| formula | space group | theory | remark | magnetic moment [μB/atom] |
|---|---|---|---|---|
| Ge2 Rh1 Y1 | Immm | DFT (PBE) | - | 0.00 |
| Na2(OH)I | Cmcm | DFT (PBE) | - | 0.00 |
| Gd6 Hg2 N1 | P4/mmm | r2SCAN meta-GGA | - | 5.13 |
| Co2 Zn1 Zr1 | Fm-3m | r2SCAN meta-GGA | - | 0.00 |
| Mn1 P2 Sr1 | Amm2 | r2SCAN meta-GGA | - | 0.00 |
| PbCrO<sub>4</sub> (lead(II) chromate) | P2<sub>1</sub>/c | r2SCAN meta-GGA | - | 0.00 |
| Al2 O6 Sr1 Th1 | I4/mmm | r2SCAN meta-GGA | - | 0.00 |
| Bi1 Cs2 F6 Rb1 | Fm-3m | r2SCAN meta-GGA | - | 0.00 |
| Be1 Ga1 Gd1 | P-6m2 | r2SCAN meta-GGA | - | 2.60 |
| GaTeBr | Pnnm | r2SCAN+rVV10 | - | 0.00 |
| Y2MgRu3 | R-3m | r2SCAN meta-GGA | the magnetic order is undecided | 0.33 |
| Ba2 O8 Sr1 V2 | R-3m | r2SCAN meta-GGA | - | 0.00 |